Calculated properties

r²SCAN gives YMnTiSn2 (I-4m2, No. 119) (remark: doubtful) a net magnetic moment of 0.4 μB/atom.
PBEsol predicts that NdCuCoP2 (I-4m2, No. 119) has a net magnetic moment of 0.6 μB/atom.
HSE06 gives BaCoS2O8 (R-3, No. 148) a net magnetic moment of 0.2 μB/atom.
r²SCAN gives ScCrFe2C (P4/mmm, No. 123) a net magnetic moment of 1.2 μB/atom.
HSE06 gives Cs2LiCrBr6 (P-3m1) (spins parallel) a net magnetic moment of 0.3 μB/atom.
r²SCAN gives diiron silicide (Fe2Si) (P-62m, No. 189) (pressurized to 3 GPa) a net magnetic moment of 1.5 μB/atom.
r²SCAN gives PdCoPt4 (Pmmm) a net magnetic moment of 0.6 μB/atom.
HSE06 predicts that PtCuNi (P3m1, No. 156) (remark: doubtful) has a net magnetic moment of 0.4 μB/atom.